Within r²SCAN, rhombohedral Cs-Pt-Pb compound Cs2Pt3Pb2 (space group R-3m) is found to have a formation enthalpy of 0.10 eV atom⁻¹.

monoclinic Cd2WS4Br2 (space group Cm) was studied in HSE, where its computed min. direct gap equals 2.15 eV.

tetragonal Ti-Nb-Au compound TiNbAu (space group P4/nmm) was studied in GGA-PBEsol, where its square-wire resistivity ρ (w = 8 nm, T = 300 K) equals 29.2 micro-ohm cm.

When PbTeO3 (tetragonal) is measured, the density is 7.54 g/cm³ (calculated from X-ray cell). Within r2SCAN+rVV10, monoclinic lead(II) tellurite (PbTeO3) (space group P21/m) is found to have a density of 7.56 g/cc, a signed distance to the hull of all other phases (positive above) of 45 meV atom⁻¹ and a cohesive energy of 4.05 eV atom⁻¹.

demicheleite-(Br) (bismuth sulfide bromide) was studied in optB86b-vdW, where its total magnetic moment per atom equals 0.00 μ_B/atom.

cubic thorium lead carbide (Th3PbC) (space group Pm-3m) was studied in GGA-PBEsol, where its density equals 11.91 g/cc and its density of states at the Fermi energy equals 0.90 per eV per atom.

LiPt3Sn2 (space group R-3m) was studied in r²SCAN, where its computed bandgap energy equals 0.00 eV.

monoclinic Nb2O3I2Br2 (space group C2) was studied in r2SCAN+rVV10, where its V/N equals 26.2 A^3/atom.

Within r²SCAN, hexagonal potassium sodium beryllium hydride (KNaBeH4) (space group P63) is found to have a computed bandgap energy of 4.90 eV.

tetragonal Ta-Au-Be compound Ta2AuBe2 (space group P4/mbm) was studied in r²SCAN, where its formation enthalpy equals -0.27 eV atom⁻¹.

Within r²SCAN, BeAs2 (space group C2221) is found to have a formation enthalpy of -0.18 eV atom⁻¹.

monoclinic palladium platinum phosphide (PdPtP4) (space group P21/c) was studied in r2SCAN+rVV10, where its V/N equals 16.7 A^3/atom.

stetindite (cerium(IV) orthosilicate) was studied in r²SCAN, where its electronic part of the relative permittivity at the r²SCAN level equals 5.15.

tetragonal sodium palladium hydride (NaPdH2) (space group P4/mmm) was studied in r²SCAN, where its line resistivity at 8 nm linewidth and 300 K (square cross-section, r2SCAN) equals 7.8 micro-ohm cm.

Within HSE, tetragonal SrCdGeO4 (space group I-4) is found to have a computed min. direct gap of 4.10 eV, a density of 5.12 g/cc and a signed distance to the hull of all other phases (positive above) of 108 meV atom⁻¹.

orthorhombic copper zinc oxide (Cu2ZnO2) (space group C222) was studied in r²SCAN, where its me* equals 0.71 m_0.

Within r²SCAN, tetragonal bismuth thorium nitride (BiThN) (space group P4/nmm) (wavelength: 1064, thickness: 10) is found to have a chroma √(a*² + b*²) of 12, an α_sol (flat surface) of 40 %, a visible light transmittance of a film 10 nm thick of 69 %, an energy width of the hyperbolic regime of 1.66 eV and a variation of reflectance R with polarisation at 1064 nm of 70 points.

orthorhombic sodium gold arsenide (Na2AuAs) (space group Cmcm) was studied in r2SCAN, of the electrons alone, at long wavelengths, where its index of refraction equals 3.510 and its birefringence equals 1.872.

tetragonal NH4AgCl4 (space group P-4) was studied in vdW-DF-cx, where its computed bandgap energy equals 0.93 eV.

Within r2SCAN+rVV10, CsIBrF (space group P4mm) is found to have a V/N of 34.9 A^3/atom.

Cs2ZnTiSe4 (space group I-4) was studied in r2SCAN+rVV10, where its formation enthalpy equals -1.27 eV atom⁻¹.

Within r2SCAN, of the electrons alone, at long wavelengths, orthorhombic thallium indium chloride (Tl3InCl4) (space group Pmm2) is found to have a birefringence of 0.178 and an index of refraction of 2.259.

trigonal calcium cadmium antimonide (CaCd2Sb2) (space group P-3m1) was studied in r2SCAN+rVV10, where its electron DOS mass equals 0.37 m_0, its effective electron mass mn* in the direction of lowest mass equals 0.11 m_0, its effective electron mass mn* in the direction of largest mass equals 1.10 m_0, its vertical energy gap from the conduction band edge to the next band up equals 1.21 eV, its hole DOS mass equals 0.56 m_0 and its mh* along the lightest direction equals 0.25 m_0.

trigonal calcium zirconium sulfide (Ca2Zr2S5) (space group P-3m1) was studied in GGA-PBE, where its formation enthalpy equals -1.76 eV atom⁻¹.

Within GGA-PBEsol, hexagonal Zr2NSe (space group P63/mmc) is found to have a square-wire resistivity ρ (w = 8 nm, T = 300 K) of 30.0 micro-ohm cm.

BeIBr (space group Cmmm) was studied in rev-vdW-DF2, where its density equals 3.82 g/cc and its signed distance to the hull of all other phases (positive above) equals 22 meV atom⁻¹.

monoclinic strontium lanthanum bromide (SrLaBr5) (space group P21/c) (temperature: 300) was studied in r²SCAN, where its phonon thermal conductivity κph in the direction where it is highest, from the Boltzmann equation with r2SCAN at 300 K equals 0.62 W m⁻¹ K⁻¹, its isotropic average of the lattice thermal conductivity tensor at 300 K without isotopic disorder (phonon Boltzmann equation, r2SCAN meta-GGA) equals 0.56 W m⁻¹ K⁻¹, its 4-phonon to total scattering rate ratio for heat-carrying modes (phonon BTE, r2SCAN, 300 K) equals 13 % and its thermal-conductivity-weighted median phonon mean free path at 300 K from r2SCAN BTE calculations equals 10.6 nm.

Within r²SCAN, tetragonal SrLaNi4As2P2 (space group P4/mmm) is found to have a computed bandgap energy of 0.00 eV.

Within r²SCAN, monoclinic beryllium molybdenum oxide (BeMo2O7) (space group C2) is found to have a V/N of 11.4 A^3/atom.

orthorhombic CsGeBr2Cl (space group Cmc21) was studied in HSE, where its computed bandgap energy equals 3.27 eV.

Within r²SCAN, MoRu2B5 (space group P-6m2) is found to have a formation enthalpy of -0.33 eV atom⁻¹.

orthorhombic zinc orthogermanate (Zn2GeO4) (space group Pbam) was studied in r²SCAN, where its highest hole effective mass in any crystal direction equals 17.255 m_0 and its splitting between the top two valence bands at the VBM equals 0.05 eV.